Calculated properties

Within PBEsol on HSE06 geometries, an O vacancy with added 2 H (charge 0; 0.9 Å into the orthorhombic Hf0.5Zr0.5O2 from the interface; nearest its centre are H at 0.8 Å, H at 0.9 Å and Zr at 1.7 Å) in a stack of orthorhombic Hf0.5Zr0.5O2(100) slab supported on non-crystalline SiO2 (remark: atoms' shifts narrowly missed their lab check; one small model of the interface; the alloy is an ordered stand-in) is found to have a defect-induced Zr 3d BE shift in the initial-state approximation (one atom, 1.7 Å from the defect center) of 0.10 eV, a defect-induced Hf 4f BE shift in the initial-state approximation (one atom, 2.4 Å from the defect center) of 0.20 eV, a defect-induced O 1s BE shift in the initial-state approximation (one atom, 2.5 Å from the defect center) of 0.16 eV, a defect-induced O 1s BE shift in the initial-state approximation (one atom, 2.6 Å from the defect center) of 0.05 eV, a defect-induced O 1s BE shift without final-state effects (mean of 2 atoms 2.8 Å from the defect center) of -0.05 eV and a defect-induced Hf 4f BE shift in the initial-state approximation (one atom, 2.9 Å from the defect center) of -0.22 eV.
Within r²SCAN, a Ga atom (bonded to 4 O at 1.82 to 1.89 Å) (the 2nd highest in coupling of 5 such) in indium gallium oxide (amorphous, 1 In per 5 Ga) (defect-free quenched configuration #6) (remark: such values missed their lab check; a learned potential made the glass) is found to have a nuclear quadrupole coupling constant C_Q of ⁷¹Ga of 10.7 MHz and an EFG asymmetry parameter η of 0.33.
The recoil ejection of O from the surface of initially bare cubic TaN(100), then modified (added O: 7.8 per nm²) (momentum imparted along the outward normal to the topmost atom, O, held to the surface by 2 O-Ta bonds, 0.77 nm² surface cell at 0 K) was studied in r²SCAN (remark: not checked against measurements; r2SCAN probably overstates the slab's magnetism), where its unrelaxed removal energy of neutral O (all atoms fixed) equals 9.46 eV.
A surface N atom (bonded to 2 Si, and to Si of the adsorbate; 0.2 Å below the adsorbate-free surface's top heavy atom) beside intact adsorbed SiH2(NEt2)2 on clean β-Si3N4(0001) surface (coverage 0.67 × 10¹⁴ cm⁻²) was studied in HSE06 ΔSCF on r2SCAN+rVV10 geometries (remark: its lab check passed, but had no case like this; the surface is metastable, as it has a lower form; partly dissociated, with a bond stretched by over 18%; at best metastable, as a reacted form is lower), where its N 1s BE (vs. E_vac of the adsorbate-free surface, one-point calibration to experiment) equals 403.16 eV and its N 1s BE shift from the substrate signal equals 0.50 eV.
Os on Si's site in alpha-quartz SiO2 [P3221] (charge -1, spin 3/2, about C2 symmetry, nucleus: O with 1 Si at 1.60 Å and 1 Os at 1.93 Å, 1.93 Å from the atom with the most spin, mean of 2 alike) was studied in HSE, where its a_iso(¹⁷O) equals -1.51 MHz, its ¹⁷O anisotropic HFCC A_aniso (A∥ = A_iso + 2A_aniso) equals 4.71 MHz, its ¹⁷O quadrupole coupling constant equals -3.90 MHz, its EFG asymmetry parameter η equals 0.71, its spin-up minus spin-down electron count in the atom's Voronoi cell equals 0.176 electrons and its PAW-sphere s spin population of the atom equals 0.001 electrons.
S at a substitutional site paired with Zn at a substitutional site in elemental silicon (lowest formation energy configuration for each q) was studied in HSE, where its defect relaxation volume in charge state +1 at EF = E_VBM equals 2.1 Å³, its relaxation volume in charge state +1 with the Fermi level at the conduction band minimum equals -0.8 Å³, its lower bound over defect orientations of the formation energy change per unit tensile biaxial strain in the (001) plane, charge +1, Fermi level at VBM equals -50 meV/%, its (dE_f/dε_∥)_max over orientations, (001) biaxial strain, tension positive, q = +1, EF = E_VBM equals 1 meV/%, its strain derivative of the defect formation energy for uniaxial stress along [110] (tensile strain positive), charge state +1, EF at the VBM, minimum over defect orientations equals -36 meV/% and its maximum strain derivative of the defect formation energy over orientations, uniaxial tension along [110], charge state +1, Fermi level at the VBM equals 27 meV/%.
Within PBE0-D3(BJ) on r2SCAN+rVV10 geometries, the reaction Si-O + H2 → Si-H + H-O of one molecule with one Si-O bond in amorphous Zn2SiO4 (at one 1.6 Å bond picked for a low transition state, with the attacked Si bonded to 4 O, and the leaving O to 1 Si and 1 Zn at an angle of 109° to the bond) (remark: a learned potential made the glass; reducing the cations instead may be far more favourable) is found to have a calculated Γ-point band gap of the product supercell of 5.00 eV.
an m-Hf0.5Zr0.5O2 (001) slab in vacuum (P21/c, 6 cation layers) (Hf and Zr in alternate planes, 2×1 cell, bare, doped with 1 La for Hf and 1 F for O per 53 Å² cell, dopants in the outermost cation layer at the face with the lower vacuum level before doping) was studied in r2SCAN+rVV10 (remark: not checked against measurements; the k-mesh can miss a band edge), where its E_vac − E_VBM at the face with the higher vacuum level before doping equals 8.11 eV, its vacuum level minus VBM at the face whose vacuum level was lower before doping equals 6.71 eV, its electron affinity on the side that had the higher vacuum level in the undoped film equals 3.74 eV, its EA at the face with the lower vacuum level prior to doping equals 2.34 eV and its calculated bandgap (counting any surface states) equals 4.37 eV.